Calculated properties

Hf2SSe3 (space group P3m1, #156), +2.4% [11-20] uniaxial strain, lateral dimensions fixed by PET-OMat-S+D3(BJ) (machine-learned potential) → strain energy 5.262 meV per atom, uniaxial tensile stress (negative in compression) 2.858 GPa
L10 IrMn, biaxial ε∥ = -1.2%, (110) plane by SevenNet-l3i5 (machine-learned potential) → strain energy 3.910 meV per atom, mean in-plane normal stress in the tension-positive convention -4.200 GPa
Li2TaNbO6 (space group R-3, #148), under uniaxial strain of -2.4% in the [0001] direction by PBEsol → strain energy 4.261 meV per atom, uniaxial tensile stress (negative in compression) -5.113 GPa
Au4Pb2P3Sb (space group Cm, #8), +2% [100] uniaxial strain, lateral dimensions fixed by PBEsol (remark: doubtful) → strain energy 4.545 meV per atom
Mg2Zn3O5 (space group C2/m, #12), strained +4.5% in shear between [010] and [100] by rigid-ion Morse (force field) → strain energy 6.763 meV per atom, shearing stress (τ) 5.216 GPa
LiAlPI (space group P6_3mc, #186), biaxial ε∥ = +2%, (0001) plane by PET-MAD-S 1.6 (machine-learned potential) → strain energy 3.864 meV per atom, mean in-plane normal stress in the tension-positive convention 1.102 GPa
SiC (space group Amm2, #38), biaxial ε∥ = +3%, (001) plane by PET-OMAD-S (machine-learned potential) → strain energy 20.23 meV per atom, mean in-plane normal stress in the tension-positive convention 9.562 GPa
Cd6S5Se (space group P3m1, #156), biaxial ε∥ = +1.6%, (10-10) plane by AM05 → strain energy 3.156 meV per atom, mean in-plane normal stress in the tension-positive convention 1.281 GPa
CeRu2Si2 (space group I4/mmm, #139), under biaxial strain of -1.5% in the (001) plane, other dimensions fixed by SevenNet-0 (machine-learned potential) → strain energy 8.590 meV per atom, mean in-plane normal stress in the tension-positive convention -5.479 GPa
CrTiHfN3 (space group P3m1), +1% biaxial strain in the (0001) plane by SevenNet-0 (machine-learned potential) → strain energy 2.522 meV per atom, mean in-plane normal stress in the tension-positive convention 3.940 GPa
spinel GeFe2O4, biaxial ε∥ = -0.75%, (111) plane by PET-OMat-S (machine-learned potential) → strain energy 0.933 meV per atom, mean in-plane normal stress in the tension-positive convention -1.739 GPa
WMo3N4 (space group P-6m2, #187), +3% [1-100] uniaxial strain, lateral dimensions fixed by SevenNet-0 (machine-learned potential) → strain energy 13.09 meV per atom, uniaxial tensile stress (negative in compression) 13.25 GPa
Hf3ZrSe8 (space group C2/m, #12), under biaxial strain of -2.4% in the (100) plane, other dimensions fixed by PBE+D3(BJ) → strain energy 13.00 meV per atom, mean in-plane normal stress in the tension-positive convention -3.537 GPa
SnSiO4 (space group F222, #22), biaxial ε∥ = -1%, (001) plane by rigid-ion Morse (force field) → strain energy 0.809 meV per atom, mean in-plane normal stress in the tension-positive convention -0.697 GPa
HfZr5N6 (space group C2/m, #12), under uniaxial strain of +1.5% in the [001] direction by PET-MAD-S 1.6 (machine-learned potential) → strain energy 2.412 meV per atom, uniaxial tensile stress (negative in compression) 4.240 GPa
La2NiZnO6 (space group R-3, #148), under uniaxial strain of +3% in the [0001] direction by MACE-MPA-0 (machine-learned potential) → strain energy 5.624 meV per atom, uniaxial tensile stress (negative in compression) 4.880 GPa
C40 WSi2, biaxial ε∥ = +0.8%, (0001) plane by SevenNet-l3i5 (machine-learned potential) → strain energy 1.186 meV per atom, mean in-plane normal stress in the tension-positive convention 1.647 GPa
SnSi7 (space group P-43m, #215), biaxial ε∥ = +0.5%, (001) plane by GFN1-xTB (tight binding) → strain energy 0.414 meV per atom, mean in-plane normal stress in the tension-positive convention 0.579 GPa
CuP2 (space group P21/c), +1% biaxial strain in the (010) plane by PBE → strain energy 1.237 meV per atom
La4YLuO9 (space group Cm, #8), biaxial ε∥ = +0.5%, (100) plane by PBEsol → strain energy 0.201 meV per atom, mean in-plane normal stress in the tension-positive convention 0.563 GPa
NiSi2 (space group Fm-3m), +5.4% shear strain between [001] and [110] by GFN1-xTB (tight binding) → strain energy 2.813 meV per atom, shearing stress (τ) 0.779 GPa
FePtNi6 (space group Fm-3m), +2% biaxial strain in the (111) plane, other dimensions held by MACE-MPA-0 (machine-learned potential) → strain energy 13.94 meV per atom, mean in-plane normal stress in the tension-positive convention 8.923 GPa
Ga5AlN6 (space group Cm, #8), biaxial ε∥ = +0.8%, (010) plane by SevenNet-l3i5 (machine-learned potential) → strain energy 1.669 meV per atom, mean in-plane normal stress in the tension-positive convention 2.910 GPa
ZrTi3O8 (space group C222, #21), biaxial ε∥ = +1.6%, (010) plane by PET-MAD-S 1.6+D3(BJ) (machine-learned potential) → strain energy 5.265 meV per atom, mean in-plane normal stress in the tension-positive convention 4.374 GPa
Ga8PAs6Sb (space group Pmm2, #25), under biaxial strain of +2% in the (001) plane, other dimensions fixed by PBEsol → strain energy 8.119 meV per atom, mean in-plane normal stress in the tension-positive convention 2.848 GPa
Ga2NAs (space group Cm, #8), biaxial ε∥ = +0.5%, (001) plane by MACE-MPA-0 (machine-learned potential) → strain energy 0.247 meV per atom, mean in-plane normal stress in the tension-positive convention 0.460 GPa
ZnSiO3 (space group R32, #155), biaxial ε∥ = +1%, (0001) plane by PBE → strain energy 2.531 meV per atom, mean in-plane normal stress in the tension-positive convention 4.726 GPa
Tl2InGaSe4 (space group I-42m, #121), under uniaxial strain of +4.5% in the [001] direction by PBE → strain energy 11.59 meV per atom, uniaxial tensile stress (negative in compression) 2.912 GPa
LiNiO2 (space group C2/m), +3% biaxial strain in the (100) plane by PBEsol (remark: doubtful) → strain energy 11.20 meV per atom
rhombohedral GeTe, biaxial ε∥ = +0.8%, (0001) plane by PBE → strain energy 0.842 meV per atom, mean in-plane normal stress in the tension-positive convention 0.694 GPa
cubic perovskite SrNbO3, biaxial ε∥ = -0.5%, (001) plane by r2SCAN → strain energy 0.903 meV per atom, mean in-plane normal stress in the tension-positive convention -1.998 GPa
CdS (space group P6_3/mmc, #194), biaxial ε∥ = +3%, (11-20) plane by PBE → strain energy 11.09 meV per atom, mean in-plane normal stress in the tension-positive convention 2.767 GPa